According to DD-RSH-CAM+SOC, Tl4AgBr3I2 in C2/m (lattice parameters set to Tl4InBr3I2 values) has a calculated bandgap of 3.43 eV.
According to r2SCAN, Fr2Na3Cl5 in C2/m has a total (electronic + ionic) dielectric constant of 6.3.
At the GAM level, Cd3Zn5S5Se3 in P3m1 (remark: doubtful: it includes the strain energy of another functional's geometry) shows an E_f of -0.54 eV atom⁻¹.
At the r2SCAN level, MgSnPBi in I2_12_12_1 shows a bulk modulus B of 45 GPa.